Calculated properties

Formula, Case, Theory, Remark, Quadrupole coupling C_Q of ¹⁷O [MHz]
amorphous InGaZnO4, "O atom (bonded to 2 In, 1 Ga and 1 Zn; 3.55 Å from the defect) at an O vacancy holding one H (charge -1; as H on metal; the missing O was bonded to 3 In and 1 Ga; nearest metals In at 2.1 Å, In at 2.3 Å, Ga at 2.4 Å, In at 2.6 Å and Ga at 3.7 Å)", HSE06 on r2SCAN geometries, "such values missed their lab check; a learned potential made the glass; metals trap two of the electrons, and in HSE06 such forms are almost never as stable as charge +1; the sign means little, as η is near 1", -3.99